DFT results

SnSi₅ (space group #156), (112̄0)-oriented surface, 7.9 Å film, hydrogen-capped
functional: SCAN
remark: doubtful: it includes the strain energy of another functional's geometry
surface formation energy with respect to the bulk and H₂ molecules: 0.064 J m-2

ordered Mn₂RuSi₀.₇₅Ge₀.₂₅ (space group #215)
functional: SevenNet-l3i5 (machine-learned potential)
V/N: 12.3 Å^3/atom